Computed values

| Formula | Symmetry | System | Functional | Remark | Result |
|---|---|---|---|---|---|
| Fe3Ir | Pmmn | - | WC | - | average DOS within approximately ±0.2 eV of the Fermi level 1.237 states/eV per atom; maximum site-projected spin moment 0.000 Bohr magnetons |
| ScIrGa(0 0 1) | Pnma | 11.2 Å film | PBEsol | - | average DOS within approximately ±0.2 eV of the Fermi level 0.613 states/eV per atom |
| PtCu(0 0 1) | I41/amd | 3.8 Å film | WC | - | average DOS within approximately ±0.2 eV of the Fermi level 1.248 states/eV per atom |
| LaRh2CoGa4(11-20) | R-3m | 8.3 Å film | HSE06 | - | average DOS within approximately ±0.2 eV of the Fermi level 0.383 states/eV per atom |
| BaCaSb(1 0 0) | P4/nmm | 4.9 Å film | r²SCAN | - | average DOS within approximately ±0.2 eV of the Fermi level 1.439 states/eV per atom |
| SrSn4 | Cmcm | - | r²SCAN | - | average DOS within approximately ±0.2 eV of the Fermi level 0.469 states/eV per atom |
| Hf3Co2NiSi3 | P3m1 | (11-20) surface, 3.9 Å film | PBEsol | - | average DOS within approximately ±0.2 eV of the Fermi level 0.728 states/eV per atom |
| GaGe2Bi(1 1 0) | I-42d | 6.4 Å film | r²SCAN | doubtful | average DOS within approximately ±0.2 eV of the Fermi level 0.315 states/eV per atom |
| LaIr2Ga2(1 0 0) | P4/nmm | 8.5 Å film | PBEsol | - | average DOS within approximately ±0.2 eV of the Fermi level 0.519 states/eV per atom |
| V2AlN(11-20) | R-3m | 5.7 Å film | PBEsol | - | average DOS within approximately ±0.2 eV of the Fermi level 0.852 states/eV per atom |
| Ti8Nb | I4/mmm | (110) surface, 18.4 Å film | vdW-DF3-opt1 | - | average DOS within approximately ±0.2 eV of the Fermi level 1.851 states/eV per atom |
| Pt2Ag3(10-11) | R-3m | 4.8 Å film | optB88-vdW | - | average DOS within approximately ±0.2 eV of the Fermi level 0.522 states/eV per atom |